When rhombohedral CaCN$_{2}$ (space group R-3m) (+1.5% shear deformation between [0001] and [1-100]) is calculated with DFT-PBE, the average nearest-neighbor distance is 1.548 Å, the shortest Ca nearest-neighbour distance is 2.482 Å and the first-shell Ca bond distance (max.) is 2.482 Å.

We ran DFT-r2SCAN on a freestanding sheet of WSeTe (biaxially strained in plane by -2.4%) and found that its average nearest-neighbor distance is 2.582 Å, its separation of the outermost nuclei along the surface normal is 3.813 Å, its shortest W nearest-neighbour distance is 2.517 Å and its first-shell W bond distance (max.) is 2.714 Å.